Computed values

Formula & Space group & Case & Theory & Remark & Result \\
\hline
BiSbSTe$_{2}$ & - & sheet, two layers, parallel, Te over Sb & PBE+D3 & doubtful & ionization potential (IP) 4.90 eV \\
ordered AgAl$_{0.5}$In$_{0.5}$Te$_{2}$ & I$\bar{4}$, #82 & 1 + 1 superlattice & HSE06@PBE & - & calculated E$_{gap}$ 1.39 eV \\
TaTiB$_{4}$ & P6/mmm, #191 & 1 + 1 superlattice & PBEsol & - & cell volume per atom 8.7 Å3/atom \\
Ti$_{2}$Mo$_{2}$CN$_{3}$ & P3m1, #156 & - & LDA & doubtful & density of states within about 0.4 eV of the Fermi energy 0.648 states/eV per atom; largest local spin magnetic moment μ$_{spin}$ 0.000 Bohr magnetons \\
RuOs & P$\bar{6}$m2, #187 & 1 + 1 superlattice & PBE & - & ρλ along the c-axis 4.112 10⁻¹⁶ Ω m² \\
cubic silver tantalate & - & - & PBEsol & - & formation energy from the elements -2.02 eV per atom \\
Ta$_{2}$NbCrP$_{4}$ & Pmm2, #25 & 1 + 1 superlattice & r2SCAN & doubtful: it includes the strain energy of another functional's geometry & formation energy from the elements -0.81 eV per atom \\
ordered Cd$_{0.5}$Zn$_{0.5}$Te & P3m1, #156 & - & HSEsol & - & calculated E$_{gap}$ 1.56 eV \\